Calculated properties

amorphous InGaZnO4 of low density (5.24 g/cm³), O atom (bonded to 2 In and 2 Zn at 1.98 to 2.36 Å), defect-free, quenched sample 3 | r2SCAN with semicore states (remark: such values missed their lab check; a learned potential made the glass; the sign means little, as η is near 1) | ¹⁷O quadrupolar coupling constant C_Q: 2.40 MHz
a-In–Ga–Zn–O with cation ratio In:Ga:Zn = 3:2:1, O atom (bonded to 3 In and 1 Ga; 3.37 Å from the defect) at an O vacancy (charge +2; the missing O was bonded to 3 In and 1 Ga; nearest metals In at 2.1 Å, In at 2.5 Å, In at 2.5 Å, Ga at 2.8 Å and Ga at 3.7 Å) | LAK on r2SCAN geometries (remark: such values missed their lab check; a learned potential made the glass) | ¹⁷O quadrupolar coupling constant C_Q: 1.61 MHz
a-In–Ga–Zn–O with cation ratio In:Ga:Zn = 3:1:2, O atom (bonded to 2 In and 1 Ga at 1.95 to 2.10 Å), undefected host, quenched structure no. 1 | LAK on r2SCAN geometries (remark: such values missed their lab check; a learned potential made the glass) | ¹⁷O quadrupolar coupling constant C_Q: 4.42 MHz
amorphous In2O3, O atom (bonded to 4 In; to 3 In without the defect; 3.38 Å from the defect) at an O vacancy holding one H (charge -1; as H on metal; the missing O was bonded to 3 In; nearest metals In at 1.8 Å, In at 1.9 Å, In at 2.2 Å, In at 3.5 Å and In at 3.5 Å) | LAK on r2SCAN geometries (remark: such values missed their lab check; a learned potential made the glass; it may ionize in a larger cell; metals trap two of the electrons, and in HSE06 such forms are almost never as stable as charge +1; the sign means little, as η is near 1) | ¹⁷O quadrupolar coupling constant C_Q: -2.25 MHz
a-In–Ga–Zn–O with cation ratio In:Ga:Zn = 2:1:1, O atom (bonded to 2 In, 1 Ga and 1 Zn at 1.82 to 2.26 Å), undefected host, quenched structure no. 4 | r2SCAN (remark: such values missed their lab check; a learned potential made the glass) | ¹⁷O quadrupolar coupling constant C_Q: 4.52 MHz | η_Q: 0.36
a-In–Ga–Zn–O with cation ratio In:Ga:Zn = 1:1:4, O atom (bonded to 1 In, 1 Ga and 1 Zn; 3.27 Å from the defect) at interstitial H (charge +1; as a hydroxyl; nearest metals Zn at 2.3 Å, Zn at 2.4 Å, Zn at 2.4 Å, In at 2.5 Å and Zn at 2.6 Å) | HSE06 on r2SCAN geometries (remark: such values missed their lab check; a learned potential made the glass; includes a lasting rearrangement of the glass) | ¹⁷O quadrupolar coupling constant C_Q: 5.71 MHz
amorphous In-Ga-Zn oxide (In:Ga:Zn = 5:1:6), O atom (bonded to 1 In and 3 Zn; 3.83 Å from the defect) at interstitial H (charge +1; as a hydroxyl; nearest metals Zn at 2.6 Å, In at 2.7 Å, In at 2.7 Å, In at 2.9 Å and Zn at 2.9 Å) | LAK on r2SCAN geometries (remark: such values missed their lab check; a learned potential made the glass) | ¹⁷O quadrupolar coupling constant C_Q: 3.50 MHz
a-In–Ga–Zn–O with cation ratio In:Ga:Zn = 1:3:6, O atom (bonded to 1 In, 1 Ga and 2 Zn at 1.81 to 2.34 Å), undefected host, quenched structure no. 4 | r2SCAN with semicore states (remark: such values missed their lab check; a learned potential made the glass) | ¹⁷O quadrupolar coupling constant C_Q: -3.67 MHz